First-principles data

| compound | space group | system | theory | remark | result |
|---|---|---|---|---|---|
| cluster of 2 copper atoms on an octahedrally coordinated (1T) SnS2 monolayer | - | unreacted adsorbed state | PBEsol | the same calculation in r2SCAN+rVV10 missed its lab check; a much lower form may have been missed; the flat form isn't level | energy of the heaped or upright form less the flat-lying form 2.15 eV |
| Ni2Si | Pnma | Cu on Ni's site, the 4c Ni site whose nearest neighbor is Si at 2.32 Å | r2SCAN | - | Ω_rel (supercell size: 192 sites) 1.7 Å3; nearest defect atom–Si distance 2.39 Å; distance of the Cu defect atom from the centre of its site 0.07 Å; Bader charge of the Cu defect atom 0.03 e |
| gas-phase dissociative ionization e⁻ + Se(OH)(OMe) → Se(OMe)⁺ + OH + 2 e⁻ | - | - | PBE0-D3(BJ)//ωB97X-D3(BJ) | not checked against measurements | minimum energy thermochemically required for the reaction at 0 K 11.49 eV |
| hydroxylated α-Al2O3(0001), with 15.3 bridging OH per nm² | - | band of the antisymmetric deformation of CH3 bonded to N (mixed with the antisymmetric deformation of CH3 bonded to Si; 4 modes per cell) at the reacting site after the step O-H* + SiMe2(NMe2)2 → O-SiMe2(NMe2)* + HNMe2, 1.4 nm² cell | PBEsol | such values missed their lab check in r2SCAN+rVV10; the product may have lower forms | intensity-weighted mean harmonic frequency 1426 1/cm |
| a-HfO2/a-SiO2 stack (model 2) | - | O atom (bonded to 2 Si at 1.60 to 1.61 Å with an angle of 137°; 6.2 Å into the amorphous SiO2 from the interface) in a stack | HSE06 | one small model of the interface | q_IAO(O) in the ground state -0.93 e |
| dissociation of GaHCl2⁻ into GaCl2 and H⁻ in the gas phase | - | - | ωB97M-V//ωB97X-D3(BJ) | not checked against measurements | dissociation energy (T = 0 K) 3.78 eV |
| melt-quenched amorphous InGaZnO4 (quench rate 270 K/ps) | - | O atom (bonded to 1 In, 1 Ga and 2 Zn at 1.87 to 2.26 Å), non-defective cell, melt-quench realization 2 | LAK on r2SCAN geometries | such values missed their lab check; a learned potential made the glass; the sign means little, as η is near 1 | ¹⁷O C_Q -1.23 MHz |
| indium(III) phosphide | - | nearest-neighbor Va_In–H_i pair, energetically preferred configuration in each charge state | r2SCAN | - | lowest principal elastic dipole moment at charge -2 and E_F = E_v (positive sign: defect expands the lattice) -7.4 eV; intermediate principal value of the elastic dipole tensor (positive = expansive) for charge state -2, Fermi level at the VBM -5.3 eV; highest principal component of the elastic dipole tensor, P_max (charge state -2, Fermi level at the valence band maximum, positive for expansion of the host) -5.3 eV |
| gaseous AlCl(OSiMe3) | - | name: chloro(trimethylsiloxo)aluminium | ωB97M-V without VV10//ωB97X-D3(BJ) | not checked against measurements | rotationally averaged electronic polarisability in the static limit 16.3 Å3 |
| Ag in place of one Sc atom 0.2 Å below the Al/Sc-terminated Al3Sc(111) surface | - | - | BEEF-vdW on rescaled rev-vdW-DF2 geometries | the same calculation in rev-vdW-DF2 missed its lab check on pure metals | ΔE_sub (Ag from Ag(s), Sc to Sc(s)) 1.71 eV; energy of the impurity at this site relative to the same kind of site 4.9 Å deep (negative means more stable here) -1.04 eV |
| [SbF3(OH)3]⁻ in aqueous solution | - | S = 0 state in an octahedral environment | ωB97M-V/SMD//B3LYP-D4 with no outer waters | - | HOMO level -11.370 eV; energy of the lowest unoccupied molecular orbital (which may be diffuse) 0.201 eV; continuum-model energy of solvation -271.0 kJ mol⁻¹; electric dipole moment μ (centre-of-mass origin) 5.93 D |
| atomic C adsorbate on the NiSi2(111) surface with Si termination | - | - | RPBE//rev-vdW-DF2 | the same calculation in rev-vdW-DF2 missed its lab check | reaction energy of formation from gaseous CH4 and gaseous H2 3.34 eV |
| gaseous RuBr2(CO)⁻ | - | anion of: dibromo(carbonyl)ruthenium | ωB97M-V//ωB97X-D3(BJ) | - | ground-state multiplicity 2 |
| the gas-phase reaction AlCl2(O2CH) → AlCl2 + O2CH | - | - | a collision-limit estimate on r2SCAN-D4//PBE0-D3(BJ) | not checked against measurements | maximum possible log10 k∞ at 200 °C, k∞ in s⁻¹ -37.8; maximum possible log10 k∞ at 300 °C, k∞ in s⁻¹ -27.8; maximum possible log10 k∞ at 400 °C, k∞ in s⁻¹ -20.8 |
| gas-phase reaction Pt(CO)3(py) → Pt(CO)2(py) + CO | - | py: pyridine | a collision-limit estimate on CCSD(T)//PBE0-D3(BJ) | not checked against measurements; at the collision or kT/h limit | maximum possible log10 k∞ at 300 °C, k∞ in s⁻¹ 13.1; maximum possible log10 k∞ at 400 °C, k∞ in s⁻¹ 13.1 |
| Sc-doped monoclinic ZrO2 (P21/c) with Sc on 6.25% of cation sites and charge-compensating vacancies on 1.56% of O sites | - | ε_xx = ε_yy = -3% referred to the polar phase's (001) plane, this phase's own lowest-energy orientation, one SQS realization, Zr30Sc2O63 | r2SCAN+rVV10 | - | ⟨Z*⟩ of Sc 3.93 e; ⟨Z*⟩ of Zr 5.29 e; ⟨Z*⟩ of O -2.64 e |
| removal of one fluorine atom from an isolated SiFCl2 molecule to leave SiCl2 | - | - | ωB97M-V//ωB97X-D3(BJ) | not checked against measurements | bond strength (BDE, 0 K) 4.47 eV |
| free-standing (011) slab of monoclinic (P21/c) ZrO2 with 8 cation layers | - | 3 HCl(ads) per side per cell, cell area 38 Å² | one-shot HSE06 on r2SCAN+rVV10 orbitals and geometries | this method missed its lab check; sensitive to the arrangement of H; the k-mesh can miss a band edge | ionisation energy from the bulk band edge (mean of both faces) 8.75 eV |
| neutral Co atom interacting with a neutral Lu atom in vacuum | - | energy: CM frame, scattering: classical, potential: repulsive part, state: lowest found | scalar-relativistic MP2 | not checked against measurements; less sure, as one determinant describes the pair poorly; far from CCSD(T), as second order isn't enough | transport cross section at 100 eV 3.77 Å²; transport cross section at 300 eV 2.53 Å² |
| HF2⁻-induced Si–O bond breaking in the oxidized-SiGe model compound SiF3-OGe(OH)3 in water | - | 3 additional explicit water molecules, 1 M etchant, associative pathway, not the lowest path found | PBE0-D3(BJ)/SMD//B3LYP-D4 | this method missed its lab check; rough, as a constrained structure stands in for a saddle | Gibbs energy of activation at 25 °C taken as the largest increase from the reactants or any preceding minimum 32.6 kJ mol⁻¹ |
| decomposition of surface-bound NH2N to surface-bound NHN and hydrogen adatom on Ru(0001) | - | - | RPBE//rev-vdW-DF2 | - | transition-state energy relative to the adsorbed reactant 1.06 eV |
| neutral He atom interacting with a neutral Ar atom in vacuum | - | lowest-energy state found, μ > 0 for Ar(δ+) polarity | scalar-relativistic r2SCAN | - | electric dipole moment at an internuclear distance of 0.25 Å 0.97 D; electric dipole moment at an internuclear distance of 0.3 Å 0.45 D; electric dipole moment at an internuclear distance of 0.35 Å 0.66 D; electric dipole moment at an internuclear distance of 0.4 Å 0.95 D; electric dipole moment at an internuclear distance of 0.45 Å 1.21 D; electric dipole moment at an internuclear distance of 0.5 Å 1.39 D |
| adsorbate-free TiN(100) | - | reaction Hf(NMe2)4 → Hf(NMe2)3* + NMe2* (dissociative adsorption), A = 1.16 nm² per surface cell | RPBE//r2SCAN+rVV10 | not checked against measurements; its electronic state is in doubt | adsorption energy prior to reaction, negative for binding 0.68 eV; ΔE_rxn from the separated reactants to the product 1.03 eV; reaction energy ΔE, separated reactants → product, at the most favorable site found 0.99 eV |
| clean Si0.75Ge0.25(001)-2×1 | - | band of the Si-H stretch of SiH bonded to Ge and two Si (one mode per cell) at the reacting site after the step SiH2Cl2(g) → SiHCl2* + H* (at the two atoms of one dimer (bare Si and bare Si)), in-plane cell area of 2.4 nm² | PBEsol | the product may have lower forms | wave number (harmonic) 2094 1/cm |